{"formula": "Y6Sr2BaO12", "sg": "P-6", "xc": "DFT (r2SCAN)", "G [GPa]": 65, "modulus of elasticity [GPa]": 166}
{"formula": "microcline (AlKSi3O8)", "xc": "DFT (r2SCAN)", "G [GPa]": 31, "modulus of elasticity [GPa]": 80, "experimental value": "shear modulus = 28.1 GPa (microcline, 298 K, isotropic aggregate); AlKSi3O8 (orthoclase, C2/m): Young's modulus = 63 GPa (natural mineral)"}
{"formula": "NaB6", "sg": "Pm-3m", "xc": "DFT (PBEsol)", "G [GPa]": 79, "modulus of elasticity [GPa]": 200}
{"formula": "CuScSi", "sg": "P-62m", "xc": "DFT (r2SCAN)", "G [GPa]": 83, "modulus of elasticity [GPa]": 203}
{"formula": "WTa3", "sg": "Immm", "xc": "DFT (r2SCAN)", "G [GPa]": 81, "modulus of elasticity [GPa]": 217}
{"formula": "Nb12O29", "sg": "C2/m", "xc": "DFT (r2SCAN)", "G [GPa]": 63, "modulus of elasticity [GPa]": 168}
{"formula": "Sc5SbSe5", "sg": "C2/m", "xc": "DFT (r2SCAN)", "G [GPa]": 46, "modulus of elasticity [GPa]": 113}
{"formula": "In3Te2", "sg": "R-3m", "xc": "r²SCAN+rVV10", "G [GPa]": 20, "modulus of elasticity [GPa]": 51}
{"formula": "ScAuS2", "sg": "R-3m", "xc": "DFT (r2SCAN)", "G [GPa]": 19, "modulus of elasticity [GPa]": 51}
{"formula": "SnTe5", "sg": "P2/m", "xc": "r²SCAN+rVV10", "G [GPa]": 13, "modulus of elasticity [GPa]": 34}
{"formula": "CrTlP2O7", "sg": "P21/c", "xc": "r²SCAN+U", "G [GPa]": 48, "modulus of elasticity [GPa]": 116}
{"formula": "PtVB", "sg": "Cmcm", "xc": "DFT (r2SCAN)", "G [GPa]": 96, "modulus of elasticity [GPa]": 257}
{"formula": "Pt2Mo", "sg": "Immm", "xc": "r²SCAN+rVV10", "G [GPa]": 153, "modulus of elasticity [GPa]": 393}
{"formula": "Sb4TeSe2", "sg": "R-3m", "xc": "r²SCAN+D4", "G [GPa]": 21, "modulus of elasticity [GPa]": 51}
{"formula": "CaLaMnNbO6", "sg": "Pc", "xc": "r²SCAN+U", "G [GPa]": 65, "modulus of elasticity [GPa]": 171}
{"formula": "InO", "sg": "I4/mmm", "xc": "DFT (r2SCAN)", "G [GPa]": 27, "modulus of elasticity [GPa]": 75}